hybrid DFT (HSE06) predicts that neutral antisite Zn on the Cd sublattice (Zn_Cd) (next to 4 S) in monoclinic Cd2Zn4S5Se (space group Cm, no. 8) (36 atoms per supercell, pure elements as reference) has an E_f of -0.45 eV.